Calculated properties

1. Y5Ru (No. 123): DFT (r2SCAN) absorption of a small sphere in water (400 to 700 nm) 20 μm²/μm³, absorption of a small sphere in water (700 to 1350 nm) 6.3 μm²/μm³
2. CsLiZnCl4 (P21/m): r²SCAN+rVV10 mean electron mass 0.48 electron masses
3. C9H6F3N (No. 14): r²SCAN+rVV10 electrons per atom (filled shells, F 2p) 5.3, band centre from the valence band top (filled shells, F 2p) -5.49 eV
4. C16H12FNO5S (P-1): r²SCAN+rVV10 volume 10.3 Å³ per atom
5. Sc5ZrGa6 (No. 65): DFT (r2SCAN) nearest neighbours (Sc–Ga) 2.87 Å, nearest neighbours (Zr–Ga) 2.90 Å
6. Mg2Rh9Ir (No. 123): DFT (r2SCAN) states at the Fermi level 1.02 per eV per atom
7. Ca4Ag3Sn (No. 25): DFT (r2SCAN) colour CIELAB (L*) 82, colour CIELAB (a*) 2, colour CIELAB (b*) 4, colour CIELAB (C*) 4
8. C16H17NO5 (No. 2): r²SCAN+rVV10 electron mass (along a) 2.2 m_e, electron mass (along b) 11 m_e